1. AlVF5 in #71: r²SCAN+U shifted to the HSE06 gap direct-transition absorption onset at α = 1 × 10⁴ cm⁻¹ 5.53 eV, calculated excess of the optical onset over the energy gap 1.15 eV, direct-transition absorption onset at α = 10 × 10⁴ cm⁻¹ 9.66 eV, direct absorption coefficient at 589 nm 0.00 per μm, ideal PCE at 0.5 μm absorber thickness (direct transitions only) 0.0 %
2. PaTiO4Cl in #12: r²SCAN shifted to the HSE06 gap direct-transition absorption onset at α = 1 × 10⁴ cm⁻¹ 4.29 eV, calculated excess of the optical onset over the energy gap 0.29 eV, direct-transition absorption onset at α = 10 × 10⁴ cm⁻¹ 4.45 eV, direct absorption coefficient at 589 nm 0.00 per μm, ideal PCE at 0.5 μm absorber thickness (direct transitions only) 0.0 %
3. C18H14Cl2PdS2 in #2: r²SCAN+rVV10 shifted to the HSE06 gap direct-transition absorption onset at α = 1 × 10⁴ cm⁻¹ 3.39 eV, calculated excess of the optical onset over the energy gap 0.02 eV, direct-transition absorption onset at α = 10 × 10⁴ cm⁻¹ 3.79 eV, direct absorption coefficient at 589 nm 0.00 per μm, ideal PCE at 0.5 μm absorber thickness (direct transitions only) 1.2 %
4. cesium chromium tribromide (CsCrBr3) in #15: r²SCAN+U+rVV10 shifted to the HSE06 gap direct-transition absorption onset at α = 1 × 10⁴ cm⁻¹ 2.85 eV, calculated excess of the optical onset over the energy gap 0.05 eV, direct-transition absorption onset at α = 10 × 10⁴ cm⁻¹ 4.88 eV, direct absorption coefficient at 589 nm 0.00 per μm, ideal PCE at 0.5 μm absorber thickness (direct transitions only) 3.6 %
5. ZnPaCl6 in C2/m: r²SCAN+rVV10 shifted to the HSE06 gap direct-transition absorption onset at α = 1 × 10⁴ cm⁻¹ 4.60 eV, calculated excess of the optical onset over the energy gap 1.59 eV, direct-transition absorption onset at α = 10 × 10⁴ cm⁻¹ 6.12 eV, direct absorption coefficient at 589 nm 0.00 per μm, ideal PCE at 0.5 μm absorber thickness (direct transitions only) 0.7 %
6. lead(II) arsenate (Pb3(AsO4)2) in #166: r²SCAN shifted to the HSE06 gap + spin-orbit coupling direct-transition absorption onset at α = 1 × 10⁴ cm⁻¹ 4.02 eV, calculated excess of the optical onset over the energy gap 0.14 eV, direct-transition absorption onset at α = 10 × 10⁴ cm⁻¹ 4.59 eV, direct absorption coefficient at 589 nm 0.00 per μm, ideal PCE at 0.5 μm absorber thickness (direct transitions only) 0.0 %
7. Rb6ZnBr8 in R-3: r²SCAN+rVV10 shifted to the HSE06 gap direct-transition absorption onset at α = 1 × 10⁴ cm⁻¹ 4.72 eV, calculated excess of the optical onset over the energy gap 0.03 eV, direct-transition absorption onset at α = 10 × 10⁴ cm⁻¹ 5.05 eV, direct absorption coefficient at 589 nm 0.00 per μm, ideal PCE at 0.5 μm absorber thickness (direct transitions only) 0.0 %
8. FrPb2Cl5 in #140: r²SCAN+rVV10 shifted to the HSE06 gap direct-transition absorption onset at α = 1 × 10⁴ cm⁻¹ 4.95 eV, calculated excess of the optical onset over the energy gap 0.12 eV, direct-transition absorption onset at α = 10 × 10⁴ cm⁻¹ 4.97 eV, direct absorption coefficient at 589 nm 0.00 per μm, ideal PCE at 0.5 μm absorber thickness (direct transitions only) 0.0 %